According to r2SCAN+rVV10, fluorinated wurtzite ZnO(0001), with 5.6 bridging F per nm², after adsorbing 3.7 HF per nm² (1.08 nm² cell) (remark: a rebuilt layer, which a real surface needn't reach; the polar slab has an unscreened field) has a vacuum level shift relative to the unmodified surface, referenced to the electrostatic potential deep in the slab of -0.95 eV.
According to r2SCAN meta-GGA, an O atom (bonded to 2 In and 2 Zn; 3.19 Å from the defect) at interstitial H (charge -1; as a hydroxyl; nearest metals Zn at 2.5 Å, Ga at 2.8 Å, In at 2.9 Å, Zn at 3.0 Å and Ga at 3.1 Å) in melt-quenched amorphous InGaZnO4 (quench rate 270 K/ps) (remark: such values missed their lab check; a learned potential made the glass; metals trap two of the electrons, and in HSE06 such forms are almost never as stable as charge +1; includes a lasting rearrangement of the glass) has a ¹⁷O QCC (C_Q) of 1.66 MHz and an asymmetry parameter of the nuclear quadrupole interaction of 0.48.
At the CCSD(T)//PBE0-D3(BJ) level, the gas-phase reaction CrO2Cl2 + H2O → CrO2Cl(OH) + HCl (remark: not checked against measurements; the program warned about an electronic state; the barrier from the reactants' complex may be much higher) shows a H_TS − ΣH(separated reactants) at 298 K, one step of 75.7 kJ/mol.
At the rev-vdW-DF2//r2SCAN+rVV10 level, the removal of one surface atom as SiBr3(g) on initially bare Si0.5Ge0.5(100), with buckled dimers (p(2×2)), after adsorbing 8.2 Br per nm² (1.23 nm² cell) (remark: not checked against measurements; a rebuilt layer, which a real surface needn't reach; an upper bound; one random arrangement of the alloy) shows a removal energy of the most easily removed site found, with surface species providing any ligands of 2.08 eV.
At the transition-state theory on HSE06-D3(BJ)//r2SCAN+rVV10 level, MoCl5 adsorbed on a full inhibitor layer of (dimethylamino)trimethylsilane (bound by SiMe3(NMe2) + H* → SiC3H9* + C2H7N; 2.7 per nm²) on amorphous WO3 with an OH density of 4.1 nm⁻², as a model of native W oxide (1.46 nm² cell, gas at 10 Pa) (remark: not checked against measurements; one patch of a glass that a learned potential made; with estimated vibrations) shows a base-10 logarithm of the equilibrium fractional coverage of the intact adsorbate at 400 °C, without reactions of -8.8.
At the harmonic transition-state theory on optB88-vdW//rev-vdW-DF2 level, decomposition of surface-bound Co(CH3C(O)CHC(CH2)O) to adsorbed Co and adsorbed CH3C(O)CHC(CH2)O on cobalt (0001) (remark: the same calculation in rev-vdW-DF2 missed its lab check on barriers) shows a log10 k_f(200 °C) in s⁻¹ of 5.5, a log10 k_f(300 °C) in s⁻¹ of 6.7, a log10 k_f(400 °C) in s⁻¹ of 7.5 and a log10 of the reverse rate coefficient in s⁻¹ per surface site at 300 °C, for unit coverages of the reacting species of 9.9.
At the DLPNO-CCSD(T)/CBS//B3LYP-D4 plus ωB97M-V/SMD solvation level, the breaking of the Si-O bond in a cluster model of SiO2, Si(OH)F2-OSiH3, by HF with H3O⁺ participation in the aqueous phase (3 further explicit waters, etchant at 1 mol/L, its parts already together, associative path) (remark: this method missed its lab check) shows a ΔG(separated reactants → product complex) at 25 °C of 25.5 kJ/mol.
At the transition-state theory on r2SCAN+rVV10 level, the reaction [C4H10O3P]H* + HfCp(NMe2)3 → [C4H10O3P]Hf(C5H5)(NMe2)2* + HNMe2 (HfCp(NMe2)3 = (cyclopentadienyl)tris(dimethylamido)hafnium) at a full inhibitor layer of butylphosphonic acid (bound by BuPO3H2 → PC4H10O3* + ½ H2; 5.7 per nm²) on clean (0001) facet of Ru (1.57 nm² cell, gas at 10 Pa) (remark: not checked against measurements; from a constrained structure, not a true saddle; its electronic state is in doubt; the reference layer relaxed to a lower form; with estimated vibrations) shows an Arrhenius activation energy at 250 °C, relative to the adsorbed state of 6.10 eV, a log10 of the pre-exponential factor for the reaction from the adsorbed state in s⁻¹ at 250 °C of 8.4, a log10 of the rate constant from the adsorbed state in s⁻¹ at 250 °C of -50.4 and a log10 of the reaction probability per surface collision at 250 °C of -63.4.
According to HSE06 hybrid DFT, a Ge substitutional on Hf in hafnon (HfSiO4) (charge -1, spin 1/2, about C2v symmetry, nucleus: Hf with 8 O at 2.10 to 2.26 Å, 6.59 Å from the atom with the most spin, mean of 4 alike) (remark: this charge is never the stable one; the isotropic part lacks core polarization) has a principal component of A(¹⁷⁷Hf) with the smallest absolute value of 2.81 MHz, a ¹⁷⁷Hf A-tensor eigenvalue of intermediate magnitude of 2.85 MHz and a ¹⁷⁷Hf principal hyperfine coupling constant (largest in magnitude) of 3.42 MHz.
According to ωB97X-D3(BJ), an intermediate of the gas-phase ligand exchange TaI5 + AlH3 → TaHI4 + AlH2I (singlet, with both the old and the new bonds) has a length of the Ta–I bond that is cleaved in the reaction of 2.87 Å, a tantalum-iodine bond order from Mayer analysis for the bond that the reaction breaks of 0.67, a length of the Al–H bond that is cleaved in the reaction of 1.70 Å, an aluminum-hydrogen bond order from Mayer analysis for the bond that the reaction breaks of 0.38, a r_Ta–H (bond formed during the reaction) of 1.88 Å and a Mayer bond order for the tantalum–hydrogen bond established in the course of the reaction of 0.49.
At the scalar-relativistic Hartree-Fock level, an isolated neutral Be–Hf atom pair (lowest electronic state found, relative to the separate atoms) (remark: not checked against measurements) shows an interaction potential at an internuclear distance of 0.45 Å of 636.2 eV, an interaction potential at an internuclear distance of 0.5 Å of 464.7 eV and an interaction potential at an internuclear distance of 0.6 Å of 264.0 eV.
According to ωB97M-V//ωB97X-D3(BJ), the gas-phase dissociation SiF3(OiPr)⁺ → SiF3⁺ + OiPr (remark: not checked against measurements) has a ΔE_diss(0 K) of 4.10 eV.